## CH2CCHNH2 adsorbed on Al/Cu-terminated θ-CuAl2(101)
detailed balance with unit sticking on RPBE//rev-vdW-DF2 results
remark: the same calculation in rev-vdW-DF2 missed its lab check on binding energies
log10 of the desorption rate constant in s⁻¹ (200 °C): 7.8
log10 of the desorption rate constant in s⁻¹ (300 °C): 9.7
log10 of the desorption rate constant in s⁻¹ (400 °C): 11.1

## Al(C2H5)2F surface species on a NiAl(100) slab with aluminum termination
detailed balance with unit sticking on rev-vdW-DF2 results
remark: this method missed its lab check on binding energies; some starts fell apart, so it may be short-lived
log10 of the desorption rate constant in s⁻¹ (200 °C): -3.5
log10 of the desorption rate constant in s⁻¹ (300 °C): 0.3
log10 of the desorption rate constant in s⁻¹ (400 °C): 3.0

## adsorbed BH2Cl on Rh(100)
detailed balance with unit sticking on rev-vdW-DF2 results
remark: this method missed its lab check on binding energies; some starts fell apart, so it may be short-lived
log10 of the desorption rate constant in s⁻¹ (200 °C): -6.3
log10 of the desorption rate constant in s⁻¹ (300 °C): -2.3
log10 of the desorption rate constant in s⁻¹ (400 °C): 0.5

## AlHF2 adsorbate on the Al/Ru-terminated RuAl(110) facet
detailed balance with unit sticking on r²SCAN+rVV10//rev-vdW-DF2 results
remark: the same calculation in rev-vdW-DF2 missed its lab check on binding energies; the slab's lower magnetic state isn't used
log10 of the desorption rate constant in s⁻¹ (200 °C): -15.2
log10 of the desorption rate constant in s⁻¹ (300 °C): -9.7
log10 of the desorption rate constant in s⁻¹ (400 °C): -5.8